Relaxed structures from a DFT study of N2O adsorbed on Ir(111) precovered with 1.9 (MeCp) per nm²

They can include metastable forms and reference structures, such as a clean host or a free molecule. Learned potentials proposed many of the starting structures, and made any amorphous part.

A slab (C18H21Ir150N2O), relaxed in rev-vdW-DF2 with the first 100 atoms held:
192
Lattice="13.643 0 0 -6.8215 11.8152 0 0 0 27.5" pbc="T T F"
Ir 1.364 0.788 6
Ir 4.093 0.788 6
Ir 6.821 0.788 6
Ir 9.55 0.788 6
Ir 12.279 0.788 6
Ir 0 3.151 6
Ir 2.729 3.151 6
Ir 5.457 3.151 6
Ir 8.186 3.151 6
Ir 10.914 3.151 6
Ir -1.364 5.514 6
Ir 1.364 5.514 6
Ir 4.093 5.514 6
Ir 6.822 5.514 6
Ir 9.55 5.514 6
Ir -2.729 7.877 6
Ir 0 7.877 6
Ir 2.729 7.877 6
Ir 5.457 7.877 6
Ir 8.186 7.877 6
Ir -4.093 10.24 6
Ir -1.364 10.24 6
Ir 1.364 10.24 6
Ir 4.093 10.24 6
Ir 6.822 10.24 6
Ir 0 0 8.228
Ir 2.729 0 8.228
Ir 5.457 0 8.228
Ir 8.186 0 8.228
Ir 10.914 0 8.228
Ir -1.364 2.363 8.228
Ir 1.364 2.363 8.228
Ir 4.093 2.363 8.228
Ir 6.822 2.363 8.228
Ir 9.55 2.363 8.228
Ir -2.729 4.726 8.228
Ir 0 4.726 8.228
Ir 2.729 4.726 8.228
Ir 5.457 4.726 8.228
Ir 8.186 4.726 8.228
Ir -4.093 7.089 8.228
Ir -1.364 7.089 8.228
Ir 1.364 7.089 8.228
Ir 4.093 7.089 8.228
Ir 6.821 7.089 8.228
Ir -5.457 9.452 8.228
Ir -2.729 9.452 8.228
Ir 0 9.452 8.228
Ir 2.729 9.452 8.228
Ir 5.457 9.452 8.228
Ir 0 1.575 10.456
Ir 2.729 1.575 10.456
Ir 5.457 1.575 10.456
Ir 8.186 1.575 10.456
Ir 10.914 1.575 10.456
Ir -1.364 3.938 10.456
Ir 1.364 3.938 10.456
Ir 4.093 3.938 10.456
Ir 6.822 3.938 10.456
Ir 9.55 3.938 10.456
Ir -2.729 6.301 10.456
Ir 0 6.301 10.456
Ir 2.729 6.301 10.456
Ir 5.457 6.301 10.456
Ir 8.186 6.301 10.456
Ir -4.093 8.665 10.456
Ir -1.364 8.665 10.456
Ir 1.364 8.665 10.456
Ir 4.093 8.665 10.456
Ir 6.821 8.665 10.456
Ir -5.457 11.027 10.456
Ir -2.729 11.027 10.456
Ir 0 11.027 10.456
Ir 2.729 11.027 10.456
Ir 5.457 11.027 10.456
Ir 1.364 0.788 12.684
Ir 4.093 0.788 12.684
Ir 6.821 0.788 12.684
Ir 9.55 0.788 12.684
Ir 12.279 0.788 12.684
Ir 0 3.151 12.684
Ir 2.729 3.151 12.684
Ir 5.457 3.151 12.684
Ir 8.186 3.151 12.684
Ir 10.914 3.151 12.684
Ir -1.364 5.514 12.684
Ir 1.364 5.514 12.684
Ir 4.093 5.514 12.684
Ir 6.822 5.514 12.684
Ir 9.55 5.514 12.684
Ir -2.729 7.877 12.684
Ir 0 7.877 12.684
Ir 2.729 7.877 12.684
Ir 5.457 7.877 12.684
Ir 8.186 7.877 12.684
Ir -4.093 10.24 12.684
Ir -1.364 10.24 12.684
Ir 1.364 10.24 12.684
Ir 4.093 10.24 12.684
Ir 6.822 10.24 12.684
Ir -0.003 0.016 14.907
Ir 2.728 0.01 14.898
Ir 8.183 0.004 14.907
Ir 10.908 -0.001 14.899
Ir -1.351 2.357 14.909
Ir 1.358 2.368 14.911
Ir 4.085 2.362 14.902
Ir 6.831 2.36 14.906
Ir 9.531 2.356 14.91
Ir -2.726 4.722 14.886
Ir 0.013 4.726 14.921
Ir 2.714 4.726 14.906
Ir 5.449 4.74 14.914
Ir 8.178 4.732 14.892
Ir -1.353 7.088 14.933
Ir 1.357 7.082 14.908
Ir 4.106 7.081 14.908
Ir 6.815 7.093 14.909
Ir 9.541 7.089 14.893
Ir -2.719 9.449 14.912
Ir 5.473 9.446 14.905
Ir -0.016 9.46 14.926
Ir 2.726 9.461 14.897
Ir 8.171 9.454 14.904
Ir -1.349 11.81 14.902
Ir 5.432 1.59 17.041
Ir 6.814 3.929 17.049
Ir -1.407 3.958 17.043
Ir -4.083 8.686 17.044
Ir 1.397 8.655 17.041
Ir 4.068 8.682 17.043
Ir 10.923 1.588 17.051
Ir 4.101 3.946 17.056
Ir 9.551 3.955 17.067
Ir -2.771 6.273 17.061
Ir 2.719 6.313 17.068
Ir 8.204 6.288 17.146
Ir -1.397 8.673 17.145
Ir -5.454 11.015 17.054
Ir -2.746 11.033 17.058
Ir 5.446 11.037 17.062
Ir 2.751 1.561 17.161
Ir -0.022 6.338 17.182
Ir -0.011 11.027 17.239
Ir 2.759 11.024 17.151
Ir -0.024 1.556 17.263
Ir 8.186 1.611 17.276
Ir 1.368 3.962 17.251
Ir 5.434 6.29 17.279
Ir 6.83 8.689 17.27
C 2.25 1.828 19.215
N -0.179 6.613 19.17
C 7.735 6.556 19.21
O -1.371 8.547 19.196
C 0.9 10.728 19.241
C 2.276 11.324 19.208
C 8.852 0.993 19.262
C 0.854 1.27 19.256
C 7.438 1.258 19.309
C -0.106 2.34 19.305
C 2.043 3.315 19.261
C 0.643 3.625 19.301
C 6.335 6.008 19.263
C 5.379 7.082 19.316
C 7.54 8.045 19.256
C 6.139 8.365 19.312
C -0.094 11.763 19.297
H 0.726 9.723 19.629
H 0.671 0.274 19.665
H 9.604 1.665 19.684
H -1.099 2.261 19.748
H 2.815 3.972 19.668
H 0.233 4.551 19.712
H 6.147 5.014 19.675
H 8.327 8.69 19.657
H -1.079 11.627 19.742
H 6.995 2.149 19.757
H 4.388 7.004 19.767
N -0.721 7.5 19.797
H 5.736 9.27 19.766
H 8.847 4.887 20.035
H 3.35 0.164 20.064
H 4.228 1.716 20.084
H 9.731 6.429 20.053
H 3.373 9.679 20.084
H 4.266 11.223 20.055
C 3.238 1.25 20.209
C 8.738 5.973 20.187
C 3.274 10.768 20.204
H 2.896 1.432 21.245
H 8.409 6.152 21.228
H 2.944 10.976 21.239

A slab (C18H21Ir150N2O), relaxed in rev-vdW-DF2 with the first 100 atoms held:
192
Lattice="13.643 0 0 -6.8215 11.8152 0 0 0 27.5" pbc="T T F"
Ir 1.364 0.788 6
Ir 4.093 0.788 6
Ir 6.821 0.788 6
Ir 9.55 0.788 6
Ir 12.279 0.788 6
Ir 0 3.151 6
Ir 2.729 3.151 6
Ir 5.457 3.151 6
Ir 8.186 3.151 6
Ir 10.914 3.151 6
Ir -1.364 5.514 6
Ir 1.364 5.514 6
Ir 4.093 5.514 6
Ir 6.822 5.514 6
Ir 9.55 5.514 6
Ir -2.729 7.877 6
Ir 0 7.877 6
Ir 2.729 7.877 6
Ir 5.457 7.877 6
Ir 8.186 7.877 6
Ir -4.093 10.24 6
Ir -1.364 10.24 6
Ir 1.364 10.24 6
Ir 4.093 10.24 6
Ir 6.822 10.24 6
Ir 0 0 8.228
Ir 2.729 0 8.228
Ir 5.457 0 8.228
Ir 8.186 0 8.228
Ir 10.914 0 8.228
Ir -1.364 2.363 8.228
Ir 1.364 2.363 8.228
Ir 4.093 2.363 8.228
Ir 6.822 2.363 8.228
Ir 9.55 2.363 8.228
Ir -2.729 4.726 8.228
Ir 0 4.726 8.228
Ir 2.729 4.726 8.228
Ir 5.457 4.726 8.228
Ir 8.186 4.726 8.228
Ir -4.093 7.089 8.228
Ir -1.364 7.089 8.228
Ir 1.364 7.089 8.228
Ir 4.093 7.089 8.228
Ir 6.821 7.089 8.228
Ir -5.457 9.452 8.228
Ir -2.729 9.452 8.228
Ir 0 9.452 8.228
Ir 2.729 9.452 8.228
Ir 5.457 9.452 8.228
Ir 0 1.575 10.456
Ir 2.729 1.575 10.456
Ir 5.457 1.575 10.456
Ir 8.186 1.575 10.456
Ir 10.914 1.575 10.456
Ir -1.364 3.938 10.456
Ir 1.364 3.938 10.456
Ir 4.093 3.938 10.456
Ir 6.822 3.938 10.456
Ir 9.55 3.938 10.456
Ir -2.729 6.301 10.456
Ir 0 6.301 10.456
Ir 2.729 6.301 10.456
Ir 5.457 6.301 10.456
Ir 8.186 6.301 10.456
Ir -4.093 8.665 10.456
Ir -1.364 8.665 10.456
Ir 1.364 8.665 10.456
Ir 4.093 8.665 10.456
Ir 6.821 8.665 10.456
Ir -5.457 11.027 10.456
Ir -2.729 11.027 10.456
Ir 0 11.027 10.456
Ir 2.729 11.027 10.456
Ir 5.457 11.027 10.456
Ir 1.364 0.788 12.684
Ir 4.093 0.788 12.684
Ir 6.821 0.788 12.684
Ir 9.55 0.788 12.684
Ir 12.279 0.788 12.684
Ir 0 3.151 12.684
Ir 2.729 3.151 12.684
Ir 5.457 3.151 12.684
Ir 8.186 3.151 12.684
Ir 10.914 3.151 12.684
Ir -1.364 5.514 12.684
Ir 1.364 5.514 12.684
Ir 4.093 5.514 12.684
Ir 6.822 5.514 12.684
Ir 9.55 5.514 12.684
Ir -2.729 7.877 12.684
Ir 0 7.877 12.684
Ir 2.729 7.877 12.684
Ir 5.457 7.877 12.684
Ir 8.186 7.877 12.684
Ir -4.093 10.24 12.684
Ir -1.364 10.24 12.684
Ir 1.364 10.24 12.684
Ir 4.093 10.24 12.684
Ir 6.822 10.24 12.684
Ir 0.004 0.009 14.897
Ir 2.734 0.017 14.913
Ir 8.185 0.004 14.911
Ir 10.906 -0.001 14.902
Ir -1.355 2.36 14.9
Ir 1.367 2.367 14.912
Ir 4.082 2.358 14.907
Ir 6.832 2.36 14.907
Ir 9.531 2.355 14.914
Ir -2.727 4.723 14.884
Ir 0.016 4.73 14.922
Ir 2.718 4.723 14.895
Ir 5.459 4.731 14.901
Ir 8.19 4.74 14.903
Ir -1.353 7.088 14.934
Ir 1.357 7.083 14.903
Ir 4.1 7.089 14.897
Ir 6.825 7.095 14.909
Ir 9.534 7.082 14.902
Ir -2.717 9.447 14.917
Ir 8.174 9.449 14.902
Ir -0.014 9.463 14.928
Ir 2.726 9.462 14.895
Ir 5.477 9.453 14.911
Ir -1.351 11.813 14.898
Ir 5.443 1.586 17.039
Ir -1.4 3.949 17.047
Ir 6.819 3.929 17.046
Ir 4.116 3.954 17.043
Ir -4.082 8.682 17.04
Ir 1.402 8.653 17.041
Ir 4.072 8.681 17.045
Ir 10.936 1.593 17.058
Ir 9.562 3.951 17.073
Ir -2.763 6.269 17.058
Ir 2.733 6.321 17.06
Ir 5.426 6.293 17.14
Ir -5.459 11.018 17.056
Ir -2.74 11.025 17.061
Ir 5.457 11.045 17.067
Ir -0.027 1.563 17.16
Ir 1.36 3.962 17.227
Ir -0.018 6.325 17.179
Ir -1.389 8.667 17.154
Ir -0.012 11.027 17.239
Ir 2.757 11.019 17.158
Ir 2.744 1.56 17.278
Ir 8.196 1.605 17.278
Ir 8.195 6.286 17.298
Ir 6.817 8.69 17.277
C 0.483 1.88 19.215
C 0.68 3.371 19.235
N -0.147 6.558 19.169
C 5.9 6.593 19.186
O -1.304 8.522 19.201
C 0.854 10.734 19.24
C 2.243 11.3 19.213
C 8.851 0.974 19.268
C 1.883 1.329 19.269
C 7.443 1.269 19.311
C 2.837 2.404 19.306
C 2.08 3.687 19.288
C 7.27 6.005 19.281
C 6.117 8.073 19.268
C 7.527 8.347 19.326
C -0.117 11.79 19.295
C 8.264 7.044 19.374
H -0.088 4.047 19.619
H 0.659 9.734 19.632
H 2.071 0.341 19.697
H 9.615 1.631 19.688
H 3.832 2.332 19.748
H 2.478 4.608 19.715
H 7.433 5.004 19.687
H 5.354 8.741 19.669
H -1.11 11.676 19.731
H 7.015 2.168 19.756
H 5.117 6.162 19.823
N -0.661 7.453 19.804
H 7.959 9.244 19.773
H -3.376 7.693 19.902
H 9.996 5.937 20.041
H 13.075 0.223 20.121
H 12.147 1.743 20.085
H 3.235 9.606 20.109
H 4.227 11.089 20.069
C -0.492 1.315 20.227
C 9.53 6.924 20.175
C 3.209 10.701 20.216
H 9.289 7.051 21.247
H 2.888 10.939 21.248
H -0.157 1.546 21.256

A slab (C18H21Ir150N2O), relaxed in rev-vdW-DF2 with the first 100 atoms held:
192
Lattice="13.643 0 0 -6.8215 11.8152 0 0 0 27.5" pbc="T T F"
Ir 1.364 0.788 6
Ir 4.093 0.788 6
Ir 6.821 0.788 6
Ir 9.55 0.788 6
Ir 12.279 0.788 6
Ir 0 3.151 6
Ir 2.729 3.151 6
Ir 5.457 3.151 6
Ir 8.186 3.151 6
Ir 10.914 3.151 6
Ir -1.364 5.514 6
Ir 1.364 5.514 6
Ir 4.093 5.514 6
Ir 6.822 5.514 6
Ir 9.55 5.514 6
Ir -2.729 7.877 6
Ir 0 7.877 6
Ir 2.729 7.877 6
Ir 5.457 7.877 6
Ir 8.186 7.877 6
Ir -4.093 10.24 6
Ir -1.364 10.24 6
Ir 1.364 10.24 6
Ir 4.093 10.24 6
Ir 6.822 10.24 6
Ir 0 0 8.228
Ir 2.729 0 8.228
Ir 5.457 0 8.228
Ir 8.186 0 8.228
Ir 10.914 0 8.228
Ir -1.364 2.363 8.228
Ir 1.364 2.363 8.228
Ir 4.093 2.363 8.228
Ir 6.822 2.363 8.228
Ir 9.55 2.363 8.228
Ir -2.729 4.726 8.228
Ir 0 4.726 8.228
Ir 2.729 4.726 8.228
Ir 5.457 4.726 8.228
Ir 8.186 4.726 8.228
Ir -4.093 7.089 8.228
Ir -1.364 7.089 8.228
Ir 1.364 7.089 8.228
Ir 4.093 7.089 8.228
Ir 6.821 7.089 8.228
Ir -5.457 9.452 8.228
Ir -2.729 9.452 8.228
Ir 0 9.452 8.228
Ir 2.729 9.452 8.228
Ir 5.457 9.452 8.228
Ir 0 1.575 10.456
Ir 2.729 1.575 10.456
Ir 5.457 1.575 10.456
Ir 8.186 1.575 10.456
Ir 10.914 1.575 10.456
Ir -1.364 3.938 10.456
Ir 1.364 3.938 10.456
Ir 4.093 3.938 10.456
Ir 6.822 3.938 10.456
Ir 9.55 3.938 10.456
Ir -2.729 6.301 10.456
Ir 0 6.301 10.456
Ir 2.729 6.301 10.456
Ir 5.457 6.301 10.456
Ir 8.186 6.301 10.456
Ir -4.093 8.665 10.456
Ir -1.364 8.665 10.456
Ir 1.364 8.665 10.456
Ir 4.093 8.665 10.456
Ir 6.821 8.665 10.456
Ir -5.457 11.027 10.456
Ir -2.729 11.027 10.456
Ir 0 11.027 10.456
Ir 2.729 11.027 10.456
Ir 5.457 11.027 10.456
Ir 1.364 0.788 12.684
Ir 4.093 0.788 12.684
Ir 6.821 0.788 12.684
Ir 9.55 0.788 12.684
Ir 12.279 0.788 12.684
Ir 0 3.151 12.684
Ir 2.729 3.151 12.684
Ir 5.457 3.151 12.684
Ir 8.186 3.151 12.684
Ir 10.914 3.151 12.684
Ir -1.364 5.514 12.684
Ir 1.364 5.514 12.684
Ir 4.093 5.514 12.684
Ir 6.822 5.514 12.684
Ir 9.55 5.514 12.684
Ir -2.729 7.877 12.684
Ir 0 7.877 12.684
Ir 2.729 7.877 12.684
Ir 5.457 7.877 12.684
Ir 8.186 7.877 12.684
Ir -4.093 10.24 12.684
Ir -1.364 10.24 12.684
Ir 1.364 10.24 12.684
Ir 4.093 10.24 12.684
Ir 6.822 10.24 12.684
Ir 0.002 0.018 14.907
Ir 2.729 0.02 14.908
Ir 5.462 0.003 14.893
Ir 8.19 0 14.905
Ir -1.356 2.351 14.915
Ir 1.362 2.362 14.907
Ir 4.083 2.352 14.914
Ir 6.836 2.364 14.917
Ir 9.53 2.35 14.91
Ir -2.728 4.723 14.884
Ir 0.006 4.729 14.908
Ir 2.729 4.722 14.892
Ir 5.45 4.74 14.915
Ir 8.18 4.73 14.891
Ir -1.351 7.087 14.932
Ir 1.358 7.083 14.903
Ir 4.113 7.079 14.91
Ir 6.818 7.093 14.907
Ir 9.545 7.089 14.892
Ir -2.717 9.447 14.915
Ir 5.474 9.448 14.905
Ir -0.01 9.453 14.916
Ir 2.734 9.465 14.908
Ir 8.171 9.454 14.912
Ir 4.077 11.807 14.91
Ir 10.926 1.587 17.05
Ir -1.409 3.954 17.043
Ir 1.402 8.645 17.036
Ir -4.075 8.687 17.043
Ir 4.081 8.68 17.043
Ir 5.44 1.584 17.055
Ir 4.104 3.949 17.058
Ir 6.821 3.929 17.055
Ir 1.366 3.965 17.109
Ir 9.549 3.957 17.062
Ir -2.763 6.274 17.065
Ir 2.723 6.299 17.058
Ir 8.207 6.293 17.135
Ir -5.46 11.017 17.052
Ir -2.728 11.032 17.058
Ir -0.018 11.03 17.11
Ir 5.457 11.033 17.06
Ir -0.014 6.319 17.19
Ir -1.382 8.673 17.155
Ir -0.023 1.574 17.275
Ir 2.749 1.578 17.305
Ir 8.177 1.607 17.301
Ir 5.43 6.289 17.3
Ir 6.826 8.687 17.284
Ir 2.746 11.021 17.282
C 1.326 3.465 19.172
N -0.132 6.576 19.175
C 7.741 6.577 19.185
O -1.273 8.543 19.209
C 0.425 11.264 19.172
C 7.434 0.924 19.28
C 0.624 1.18 19.328
C 0.157 2.538 19.259
C 2.519 2.578 19.282
C 6.37 5.994 19.279
C 7.532 8.056 19.272
C 6.122 8.338 19.327
C 1.803 10.697 19.264
C 2.761 11.768 19.329
C 2.123 1.195 19.376
C 8.834 1.253 19.375
C 5.378 7.036 19.37
H 6.65 1.572 19.678
H -0.802 2.877 19.655
H 3.47 2.945 19.676
H 6.206 4.99 19.68
H 8.304 8.713 19.676
H 1.975 9.694 19.659
H 0.065 0.363 19.79
H 1.288 4.389 19.762
H 8.53 6.14 19.809
N -0.641 7.483 19.801
H 3.346 7.632 19.845
H 5.696 9.234 19.783
H -0.365 10.778 19.758
H 3.744 11.681 19.797
H 10.375 2.697 19.869
H -4.184 10.959 19.861
H 3.958 0.307 20.093
H 8.714 3.288 20.087
H 3.676 5.902 20.07
C 2.871 0.17 20.185
C 9.362 2.405 20.185
C 4.109 6.909 20.169
H 4.328 7.092 21.237
H 2.595 0.268 21.251
H 9.401 2.115 21.252

A slab (C18H21Ir150N2O), relaxed in rev-vdW-DF2 with the first 100 atoms held:
192
Lattice="13.643 0 0 -6.8215 11.8152 0 0 0 27.5" pbc="T T F"
Ir 1.364 0.788 6
Ir 4.093 0.788 6
Ir 6.821 0.788 6
Ir 9.55 0.788 6
Ir 12.279 0.788 6
Ir 0 3.151 6
Ir 2.729 3.151 6
Ir 5.457 3.151 6
Ir 8.186 3.151 6
Ir 10.914 3.151 6
Ir -1.364 5.514 6
Ir 1.364 5.514 6
Ir 4.093 5.514 6
Ir 6.822 5.514 6
Ir 9.55 5.514 6
Ir -2.729 7.877 6
Ir 0 7.877 6
Ir 2.729 7.877 6
Ir 5.457 7.877 6
Ir 8.186 7.877 6
Ir -4.093 10.24 6
Ir -1.364 10.24 6
Ir 1.364 10.24 6
Ir 4.093 10.24 6
Ir 6.822 10.24 6
Ir 0 0 8.228
Ir 2.729 0 8.228
Ir 5.457 0 8.228
Ir 8.186 0 8.228
Ir 10.914 0 8.228
Ir -1.364 2.363 8.228
Ir 1.364 2.363 8.228
Ir 4.093 2.363 8.228
Ir 6.822 2.363 8.228
Ir 9.55 2.363 8.228
Ir -2.729 4.726 8.228
Ir 0 4.726 8.228
Ir 2.729 4.726 8.228
Ir 5.457 4.726 8.228
Ir 8.186 4.726 8.228
Ir -4.093 7.089 8.228
Ir -1.364 7.089 8.228
Ir 1.364 7.089 8.228
Ir 4.093 7.089 8.228
Ir 6.821 7.089 8.228
Ir -5.457 9.452 8.228
Ir -2.729 9.452 8.228
Ir 0 9.452 8.228
Ir 2.729 9.452 8.228
Ir 5.457 9.452 8.228
Ir 0 1.575 10.456
Ir 2.729 1.575 10.456
Ir 5.457 1.575 10.456
Ir 8.186 1.575 10.456
Ir 10.914 1.575 10.456
Ir -1.364 3.938 10.456
Ir 1.364 3.938 10.456
Ir 4.093 3.938 10.456
Ir 6.822 3.938 10.456
Ir 9.55 3.938 10.456
Ir -2.729 6.301 10.456
Ir 0 6.301 10.456
Ir 2.729 6.301 10.456
Ir 5.457 6.301 10.456
Ir 8.186 6.301 10.456
Ir -4.093 8.665 10.456
Ir -1.364 8.665 10.456
Ir 1.364 8.665 10.456
Ir 4.093 8.665 10.456
Ir 6.821 8.665 10.456
Ir -5.457 11.027 10.456
Ir -2.729 11.027 10.456
Ir 0 11.027 10.456
Ir 2.729 11.027 10.456
Ir 5.457 11.027 10.456
Ir 1.364 0.788 12.684
Ir 4.093 0.788 12.684
Ir 6.821 0.788 12.684
Ir 9.55 0.788 12.684
Ir 12.279 0.788 12.684
Ir 0 3.151 12.684
Ir 2.729 3.151 12.684
Ir 5.457 3.151 12.684
Ir 8.186 3.151 12.684
Ir 10.914 3.151 12.684
Ir -1.364 5.514 12.684
Ir 1.364 5.514 12.684
Ir 4.093 5.514 12.684
Ir 6.822 5.514 12.684
Ir 9.55 5.514 12.684
Ir -2.729 7.877 12.684
Ir 0 7.877 12.684
Ir 2.729 7.877 12.684
Ir 5.457 7.877 12.684
Ir 8.186 7.877 12.684
Ir -4.093 10.24 12.684
Ir -1.364 10.24 12.684
Ir 1.364 10.24 12.684
Ir 4.093 10.24 12.684
Ir 6.822 10.24 12.684
Ir -0.003 0.005 14.893
Ir 5.472 0.008 14.931
Ir 10.906 0.013 14.917
Ir 1.352 2.365 14.894
Ir 4.091 2.366 14.898
Ir 6.81 2.359 14.902
Ir 9.564 2.355 14.908
Ir 12.274 2.366 14.908
Ir -2.712 4.72 14.902
Ir -0.014 4.729 14.91
Ir 2.737 4.72 14.905
Ir 5.435 4.728 14.928
Ir 8.186 4.734 14.895
Ir -1.358 7.097 14.897
Ir 1.372 7.107 14.917
Ir 4.11 7.078 14.905
Ir 6.818 7.09 14.912
Ir 9.546 7.089 14.899
Ir 2.719 9.445 14.909
Ir 5.469 9.444 14.908
Ir 8.166 9.442 14.912
Ir -2.719 9.451 14.903
Ir 0.004 9.456 14.913
Ir -4.09 11.809 14.89
Ir 1.354 11.811 14.899
Ir 2.69 1.547 17.048
Ir 1.389 3.949 17.047
Ir 6.862 3.926 17.033
Ir 9.534 3.954 17.04
Ir 4.085 8.671 17.042
Ir 2.74 11.034 17.049
Ir 5.457 11.013 17.049
Ir 8.176 1.588 17.063
Ir -2.721 6.314 17.061
Ir 0.005 6.288 17.06
Ir 2.734 6.286 17.063
Ir 8.227 6.298 17.133
Ir -4.07 8.681 17.053
Ir -5.454 11.037 17.071
Ir -2.767 11.041 17.055
Ir 0.019 1.562 17.151
Ir 5.451 1.598 17.171
Ir 4.074 3.926 17.22
Ir -1.389 8.648 17.151
Ir -0.013 11.049 17.239
Ir 10.896 1.559 17.274
Ir -1.347 3.964 17.273
Ir 5.451 6.291 17.274
Ir 1.385 8.642 17.283
Ir 6.818 8.69 17.292
N 5.052 2.229 19.116
N 4.407 3.329 19.11
C -0.459 1.84 19.214
C 7.761 6.599 19.181
C -0.899 8.936 19.212
C -0.719 10.426 19.244
C 11.787 1.284 19.262
C 10.824 2.351 19.311
C -0.664 3.329 19.262
C -2.068 3.639 19.311
C 6.412 5.971 19.262
C 7.504 8.072 19.276
C 6.085 8.303 19.332
C 0.507 8.399 19.27
C 1.448 9.488 19.315
C 0.676 10.759 19.302
C 5.387 6.976 19.366
H 6.263 4.956 19.637
H -1.49 11.096 19.633
H 11.604 0.288 19.674
H 0.114 3.978 19.67
H 0.704 7.413 19.698
H 8.245 8.757 19.691
H 1.055 11.681 19.744
H 9.832 2.27 19.758
H -2.484 4.542 19.759
H 8.554 6.179 19.812
H 3.316 7.422 19.835
H 5.63 9.186 19.787
H 2.438 9.431 19.768
H 0.658 0.177 20.046
O 5.405 1.607 20.142
H 1.535 1.723 20.065
H 3.8 5.725 20.112
H -1.988 7.265 20.061
H -2.882 8.805 20.069
C 0.544 1.262 20.194
C 4.134 6.77 20.174
C -1.888 8.352 20.202
H 0.21 1.442 21.234
H 4.345 7.004 21.235
H -1.554 8.545 21.239
